Calculated properties

a-InGaZnO4 at a low density of 5.24 g/cm³, In atom (bonded to 5 O at 2.02 to 2.26 Å), non-defective cell, melt-quench realization 6 by LAK on r2SCAN geometries (remark: such values missed their lab check, which had only other elements; a learned potential made the glass) → quadrupole coupling C_Q of ¹¹⁵In -348 MHz